Task: estimate the r²SCAN+rVV10 result for the reaction Si-H + H2 → Si-H + H2 of one molecule with one Si-H bond in hydrogenated a-Si containing 10 atomic percent hydrogen (represented by H12Si108) (at one 1.5 Å bond picked for a low transition state, with the attacked Si bonded to 1 H and 3 Si, and the leaving H to 1 Si) (remark: not checked against measurements; a learned potential made the glass; some cells of the glass have a lower form).
Answer: reactant complex energy with respect to the isolated molecule and the empty glass 1.26 eV

Task: estimate the r²SCAN+rVV10 result for SiMe3Cl adsorbed on Mo(110), with half a layer of O in threefold hollows (2×1) (coverage 0.89 per nm², reacted: split into SiC3H9 (on O) and Cl (on Mo), 1 Si-Cl bond opened) (remark: not checked against measurements; other products may be lower).
Answer: energy change on reactive adsorption of the gas-phase molecule (negative if exothermic) -2.05 eV